compound	case	functional	remark	result
bare tungsten(110)	reaction HfCl4 → HfCl3* + Cl* at a full inhibitor layer of octylphosphonic acid (bound by OctPO3H2 → PC8H18O3* + ½ H2; 5.4 per nm²), 1.48 nm² cell	r2SCAN+rVV10	not checked against measurements; includes a rearrangement of the surface; other bonds change too; the inhibitors move aside, over an unknown barrier	reaction energy (from the separated reactants to the adsorbed products) -0.26 eV
clean TiN (100) facet	reaction Ru(EtCp)(NC4H4) → C11H12NRu* + H* (by C-H scission, on the surface's metal atoms; Ru(EtCp)(NC4H4) = (ethylcyclopentadienyl)(pyrrolyl)ruthenium) at a full inhibitor layer of bis(dimethylamino)dimethylsilane (bound by SiMe2(NMe2)2 → SiC4H12N* + C2H6N*; 1.1 per nm²), less one molecule per cell,, 1.78 nm² cell	optB88-vdW//r2SCAN+rVV10	not checked against measurements; its electronic state is in doubt	reaction energy (from the separated reactants to the adsorbed products) -2.45 eV
bare copper(100)	reaction HfCp(NMe2)3 → Hf(NMe2)3* + C5H5* (HfCp(NMe2)3 = (cyclopentadienyl)tris(dimethylamido)hafnium), 1.01 nm² cell	optB88-vdW//r2SCAN+rVV10	not checked against measurements	reaction energy (from the separated reactants to the adsorbed products) -1.79 eV
amorphous HfO2 with 6.7×10¹⁴ OH/cm²	reaction Hf(NO3)4 → Hf(NO3)3* + NO3* at a full inhibitor layer of aniline (bound by aniline + OH* → C6H6N* + H2O; 4.2 per nm²), 1.19 nm² cell	HSE06-D3(BJ)//r2SCAN+rVV10	not checked against measurements; one patch of a glass that a learned potential made; other bonds change too	reaction energy (from the separated reactants to the adsorbed products) 1.69 eV
bare molybdenum(110)	reaction AlCl3 → AlCl2* + Cl* at a full inhibitor layer of butanethiol (bound by BuSH → C4H9S* + ½ H2; 5.9 per nm²), 1.54 nm² cell	optB88-vdW//r2SCAN+rVV10	not checked against measurements; other bonds change too; the inhibitors move aside, over an unknown barrier	reaction energy (from the separated reactants to the adsorbed products) -0.24 eV
bare cubic TaN(100), distorted	reaction MoOCl4 → MoCl4* + O*, 1.54 nm² cell	r2SCAN+rVV10	not checked against measurements; a structure isn't fully relaxed; the ideal slab's distortion is peculiar to this cell	reaction energy (from the separated reactants to the adsorbed products, with the surface annealed) -7.95 eV
amorphous SiO2 with 4.1×10¹⁴ OH/cm²	reaction O-[C10H23Si]* + HfCp(NMe2)3 → O-Hf(C5H5)(NMe2)2* + [C10H23Si]NMe2 (HfCp(NMe2)3 = (cyclopentadienyl)tris(dimethylamido)hafnium) at a full inhibitor layer of (dimethylamino)dimethyl(octyl)silane (bound by SiMe2(nOct)(NMe2) + H* → SiC10H23* + C2H7N; 2.8 per nm²), 1.45 nm² cell	r2SCAN+rVV10	not checked against measurements; a spectator ligand has slipped on or left its metal; one patch of a glass that a learned potential made; the slab has a lower form	reaction energy (from the separated reactants to the adsorbed products) 2.08 eV
amorphous MoO3 with 4.1 OH per nm² (a model of molybdenum's native oxide), carrying the product of MoOCl4 → MoOCl3* + Cl*	reaction MoOCl3* + H2 → MoHOCl2* + HCl, 1.46 nm² cell	r2SCAN+rVV10	not checked against measurements; one patch of a glass that a learned potential made; the precursor's own reaction is doubtful	reaction energy (from the separated reactants to the adsorbed products) 0.97 eV; reaction energy (from the separated reactants to the separated products) 0.93 eV